We ran DD-PBE0 on HSE06 geometries on the Cd_Ga–Ga_i pair in Ga1 N1 (charge +1, spin 1/2, about Cs symmetry, nucleus: Ga with 3 N at 1.93 to 2.02 Å, 1 Cd at 2.43 Å and 5 Ga at 2.46 to 2.60 Å, part of the defect and with the most spin) (remark: this charge is never the stable one; the isotropic part lacks core polarization) and found that its gallium-69 contact hyperfine constant is 4135 MHz and its anisotropic part (A∥ − a_iso)/2 of the ⁶⁹Ga hyperfine interaction is 60.0 MHz.

We ran r2SCAN on HSE06 geometries on the Fe_Ga–S_O pair in monoclinic Ga2O3 (charge 0, spin 5/2, on the O site with 3 Ga at a mean 1.91 Å and the Ga site with 6 O at a mean 2.00 Å, about C1 symmetry, nucleus: Ga with 4 O at 1.83 to 1.86 Å, 3.35 Å from the atom with the most spin) (remark: the isotropic part lacks core polarization; in a test radical the isotropic part was over 25% off the all-electron value) and found that its gallium-69 contact hyperfine constant is 7.57 MHz and its anisotropic part (A∥ − a_iso)/2 of the ⁶⁹Ga hyperfine interaction is 0.74 MHz.